Simulation summary

With RPBE, we obtain for C substituting for Si at the coincidence interface of C54 TiSi2(001) with N-terminated TiN(111) (one solute atom per 1.38 nm², matched at 7:19 surface cells, rotated by 4.2°, TiN strained by -3.1% and -3.6%, with a the shortest axis and c the longest) (remark: not checked against measurements; an idealized interface, with no sites tried inside the TiN; the solute relaxes over 1 Å off that site) a segregation energy from its most stable form, off the lattice sites beside an empty Si site, in bulk TiSi2 (negative if bound) (most stable site) of -2.55 eV.